We ran ωB97X-D3(BJ) on gaseous Mn2(CO)10⁺ (doublet, rearranged, cation of: dimanganese decacarbonyl) and found that its zero point energy (ZPE) is 2.369 eV.

When gaseous NiCp(OH)⁺ (doublet, cation of: (cyclopentadienyl)(hydroxo)nickel) is calculated with ωB97X-D3(BJ), the zero point energy (ZPE) is 2.650 eV.

We ran ωB97X-D3(BJ) on gaseous W(CO)4(PF3)⁻ (doublet, anion of: tetracarbonyl(trifluorophosphine)tungsten) and found that its zero point energy (ZPE) is 1.158 eV.

We ran ωB97X-D3(BJ) on gaseous GeOCl⁻ (singlet, anion of: chlorooxogermanium) and found that its zero point energy (ZPE) is 0.086 eV.

We ran ωB97X-D3(BJ) on gaseous SiHClI⁻ (singlet, anion of: chloroiodosilyl radical) and found that its zero point energy (ZPE) is 0.265 eV.

When gaseous Mo(CO)4(PF3)⁻ (doublet, anion of: tetracarbonyl(trifluorophosphine)molybdenum) is calculated with ωB97X-D3(BJ), the zero point energy (ZPE) is 1.163 eV.

When gaseous SeCl(OiPr) (name: chloro(isopropoxo)selenium) is calculated with ωB97X-D3(BJ), the zero point energy (ZPE) is 2.732 eV.

We ran ωB97X-D3(BJ) on gaseous MoCp2(NH2)⁺ (singlet, cation of: amidobis(cyclopentadienyl)molybdenum) and found that its zero point energy (ZPE) is 5.451 eV.

We ran ωB97X-D3(BJ) on gaseous MoF5(OH)⁺ (doublet, cation of: pentafluoro(hydroxo)molybdenum) and found that its zero point energy (ZPE) is 0.669 eV, its smallest harmonic wavenumber is 120 cm⁻¹ and its highest vibrational frequency in the harmonic approximation is 3617 cm⁻¹.

We ran ωB97X-D3(BJ) on gaseous SiF2(NEt2) (name: (diethylamido)difluorosilicon) and found that its zero point energy (ZPE) is 3.985 eV.

When gaseous CoBr(CO)3 (name: bromotricarbonylcobalt) is calculated with ωB97X-D3(BJ) (remark: a ground state's spin is unsure), the zero point energy (ZPE) is 0.649 eV, the smallest harmonic wavenumber is 39 cm⁻¹ and the highest vibrational frequency in the harmonic approximation is 2243 cm⁻¹.

We ran ωB97X-D3(BJ) on gaseous MnOCl2⁻ (quintet, anion of: dichlorooxomanganese) and found that its zero point energy (ZPE) is 0.092 eV.